Computed values

We ran r2SCAN+rVV10 on Ba2TiSnO6 in Fm-3m and found that its crystal density is 6.72 g cm⁻³, its decomposition energy ΔE_d (compound minus competing phases) is -3 meV per atom and its atomization energy per atom is 6.02 eV/atom. When SrPtSb in P-6m2 is calculated with PBEsol, the crystal density is 8.55 g cm⁻³ and the density of states at the Fermi energy is 0.47 per eV per atom. We ran r2SCAN+rVV10 on the rubidium magnesium hydride Rb2MgH4 in Pnma and found that its crystal density is 2.38 g cm⁻³, its decomposition energy ΔE_d (compound minus competing phases) is 36 meV per atom and its atomization energy per atom is 2.15 eV/atom. When Dy2InGe2 in P4/mbm is calculated with r2SCAN, the crystal density is 8.63 g cm⁻³, the decomposition energy ΔE_d (compound minus competing phases) is -1 meV per atom and the density of states at the Fermi energy is 0.45 per eV per atom. We ran r2SCAN on the calcium palladium hydride CaPd2H in I4/mmm and found that its crystal density is 7.04 g cm⁻³, its atomization energy per atom is 3.65 eV/atom and its density of states at the Fermi energy is 0.301 per eV per atom. When intermetallic ScRh3Be in Pm-3m is calculated with r2SCAN, the crystal density is 8.52 g cm⁻³, the atomization energy per atom is 5.35 eV/atom and the density of states at the Fermi energy is 0.642 per eV per atom. We ran r2SCAN on LiYFeH6 in F-43m and found that its crystal density is 3.61 g cm⁻³, its decomposition energy ΔE_d (compound minus competing phases) is -84 meV per atom and its atomization energy per atom is 3.25 eV/atom. When LaB2C2 in P4/mbm is calculated with r2SCAN+rVV10, the crystal density is 5.31 g cm⁻³, the decomposition energy ΔE_d (compound minus competing phases) is -97 meV per atom, the atomization energy per atom is 6.99 eV/atom and the density of states at the Fermi energy is 0.18 per eV per atom. When NaAlSiO4 in I-4 is calculated with r2SCAN, the crystal density is 2.54 g cm⁻³ and the atomization energy per atom is 5.93 eV/atom. Measurements on NaAlSiO4 (carnegieite, triclinic) find a density of 2.57 g/cm³. When zinc-blende GaAs in F-43m is calculated with r2SCAN, the crystal density is 5.28 g cm⁻³, the decomposition energy ΔE_d (compound minus competing phases) is -454 meV per atom and the atomization energy per atom is 3.31 eV/atom. In experiments on it, the density is 5.32 g/cm³ (cubic, 298 K) and the cohesive energy is 3.17 eV per atom (enthalpy of atomisation). We ran r2SCAN on CaPdAg in Pnma and found that its crystal density is 6.67 g cm⁻³, its decomposition energy ΔE_d (compound minus competing phases) is 34 meV per atom, its atomization energy per atom is 3.50 eV/atom and its density of states at the Fermi energy is 0.32 per eV per atom. When intermetallic MgAuGa4 in I4/mcm is calculated with r2SCAN, the crystal density is 7.52 g cm⁻³, the decomposition energy ΔE_d (compound minus competing phases) is 95 meV per atom, the atomization energy per atom is 2.88 eV/atom and the density of states at the Fermi energy is 0.30 per eV per atom. We ran r2SCAN on the calcium copper hydride Ca2CuH6 in I4/mmm and found that its crystal density is 2.94 g cm⁻³, its decomposition energy ΔE_d (compound minus competing phases) is 18 meV per atom, its atomization energy per atom is 2.88 eV/atom and its density of states at the Fermi energy is 0.10 per eV per atom. We ran r2SCAN on Li2PtGa2 in R-3m and found that its crystal density is 8.23 g cm⁻³, its decomposition energy ΔE_d (compound minus competing phases) is -32 meV per atom, its atomization energy per atom is 3.57 eV/atom and its density of states at the Fermi energy is 0.24 per eV per atom. When BiI2Cl in Immm is calculated with r2SCAN+D4, the crystal density is 5.19 g cm⁻³ and the decomposition energy ΔE_d (compound minus competing phases) is 32 meV per atom. When the magnesium protactinium nitride Mg2PaN3 in C2/m is calculated with r2SCAN, the crystal density is 7.05 g cm⁻³ and the atomization energy per atom is 5.40 eV/atom.